crystal & space group & functional & remark & bulk modulus [GPa] \\
\hline
ScInSi2O7 & C2/c & SevenNet-0 (machine-learned potential) & - & 150 \\
orthorhombic Al2CrN3 & No. 59 & MACE-MPA-0 (machine-learned potential) & not the ground state & 173 \\